Computed values

crystal; space group; system; method; result
Zn3GeO4; P212121; -; r²SCAN; net moment 0.00 μB/atom
Li3(B2H7)(BH4)2; P1; -; r²SCAN; volume 8.3 Å³/atom
AlSi5B23; Cm; -; HSE06; theoretical band gap 1.70 eV
ThFe2; P63/mmc; -; r²SCAN; "shear modulus 46 GPa; Young's modulus 119 GPa"
CuIn3O6; Ia-3; -; r²SCAN; theoretical band gap 1.06 eV
CdZn4Te5; P21; -; r²SCAN; net moment 0.00 μB/atom
Sn2GeAs4; P-421m; -; r2SCAN+rVV10; energy of formation 0.02 eV/atom
Ba3RuO5; Immm; -; r²SCAN; "density 6.55 g/cm³; energy above competing phases 23 meV/atom; cohesive energy 5.33 eV/atom; states at Fermi level 0.11 per eV per atom"
Co2Ga3; P-3m1; (02-21) surface plane; r²SCAN; work function 4.39 eV
Ta3Sb4; C2/m; -; r2SCAN+rVV10; "density 11.07 g/cm³; energy above competing phases 81 meV/atom; cohesive energy 5.30 eV/atom; states at Fermi level 0.39 per eV per atom"
CoScVS4; Cm; -; r2SCAN+rVV10; "density 3.85 g/cm³; energy above competing phases 108 meV/atom; cohesive energy 5.06 eV/atom"
Hf9Ta10O16H13; I-4m2; -; r2SCAN+rVV10; volume 10.3 Å³/atom